First-principles data

| Crystal | Space group | Case | Theory | Result |
|---|---|---|---|---|
| FePdPt2 | P4/mmm | - | r2SCAN meta-GGA | density of states N(E) averaged over approximately E_F ± 0.4 eV 0.744 states/eV per atom; spin polarisation of the electronic states near the Fermi level -38.77 %; highest Γ-point phonon frequency of the simulation cell 236.2 cm-1; highest spin magnetic moment among all atomic sites 3.574 Bohr magnetons; ΔE_mix vs. Pm-3m FePt3 and Pm-3m FePd3 -12.40 meV/atom |
| B2 CoHf | - | - | TPSS | density of states N(E) averaged over approximately E_F ± 0.4 eV 0.670 states/eV per atom; spin polarisation of the electronic states near the Fermi level 35.08 %; highest spin magnetic moment among all atomic sites 1.126 Bohr magnetons |
| PdPt7In4 | P-1 | - | vdW-DF-cx | density of states N(E) averaged over approximately E_F ± 0.4 eV 0.374 states/eV per atom |
| Ta2NbN3 | P-62c | - | r2SCAN+SOC | density of states N(E) averaged over approximately E_F ± 0.4 eV 0.117 states/eV per atom |
| NbAuZn2 | Cmmm | - | HSE06 hybrid DFT | density of states N(E) averaged over approximately E_F ± 0.4 eV 0.335 states/eV per atom |
| BaPdZnSi | R3m | - | r2SCAN+SOC | density of states N(E) averaged over approximately E_F ± 0.4 eV 0.515 states/eV per atom |
| La6AsPSe4 | C2/m | - | HSE06 hybrid DFT | density of states N(E) averaged over approximately E_F ± 0.4 eV 0.380 states/eV per atom |
| ordered TaSnS3.5Se0.5 | P3m1 | +1.5% uniaxial strain along [11-20] | rVV10 | density of states N(E) averaged over approximately E_F ± 0.4 eV 0.357 states/eV per atom; strain energy 1.761 meV/atom; uniaxial stress σ (positive in tension) 1.673 GPa |
| ordered CaZnSi0.75Ge0.25 | Imm2 | - | DFT (PBEsol) | density of states N(E) averaged over approximately E_F ± 0.4 eV 0.266 states/eV per atom; G_H 45.02 GPa; VRH Young's modulus 107.3 GPa; highest Γ-point phonon frequency of the simulation cell 331.4 cm-1; ΔE_mix vs. P63/mmc CaZnSi and P63/mmc CaZnGe 0.322 meV/atom; Poisson's ratio (Voigt–Reuss–Hill average) 0.192 |
| HfTiAl2 | Cmmm | - | DFT (PBEsol) | density of states N(E) averaged over approximately E_F ± 0.4 eV 0.815 states/eV per atom |
| Hf2Ti3NbN6 | P-6m2 | - | DFT (PBEsol) | density of states N(E) averaged over approximately E_F ± 0.4 eV 0.329 states/eV per atom; G_H 163.8 GPa; VRH Young's modulus 413.7 GPa; elastic stiffness coefficient c11 553.9 GPa; elastic stiffness coefficient c12 166.6 GPa; elastic stiffness coefficient c13 139.3 GPa |
| YTi3B8 | P6/mmm | - | DFT (PBEsol) | density of states N(E) averaged over approximately E_F ± 0.4 eV 0.183 states/eV per atom; G_H 232.0 GPa; VRH Young's modulus 523.2 GPa; elastic stiffness coefficient c11 589.4 GPa; elastic stiffness coefficient c12 53.14 GPa; elastic stiffness coefficient c13 106.5 GPa |